We ran r2SCAN molecular dynamics on the recoil ejection of SiO from the surface of initially bare β-Si3N4(10-10), then modified (2 N replaced by 3 O: 6.0 per nm²) (kick along the outward normal to the group SiO as a whole with ligands that it shared with its neighbours, which has 3 Si-O and 1 O-Si bonds to the surface and whose Si lies 2.42 Å below the highest atom, 1.32 nm² cell at 0 K, one trajectory after a recoil of 29.02 eV) and found that its rise of the SiO (at 4.86 fs) is 0.53 Å, its rise of the SiO (at 9.9 fs) is 1.05 Å, its rise of the SiO (at 14.97 fs) is 1.51 Å, its rise of the SiO (at 21.01 fs) is 2.01 Å, its rise of the SiO (at 28.79 fs) is 2.56 Å and its rise of the SiO (at 37.04 fs) is 3.03 Å.